DFT results

Q: What does DFT-LDA give for Ag10PtAu in Fmmm, #69 (remark: doubtful: it includes the strain energy of another functional's geometry)?
A: The energy of mixing from Ag5Pt and Ag5Au in the Pmmm structure is -2.135 meV/atom.